Simulation summary

crystal & symmetry & functional & near-Fermi-level density of states (DOS, window half-width ≈ 0.2 eV) [states/eV per atom] & VRH shear modulus G [GPa] & polycrystalline Young's modulus (Hill) [GPa] & C11 [GPa] & C12 [GPa] & C13 [GPa] \\
\hline
SnPt$_3$Ca$_2$ & R-3m & DFT (PBEsol) & 0.472 & 52.35 & 137.7 & 208.1 & 69.62 & 84.85 \\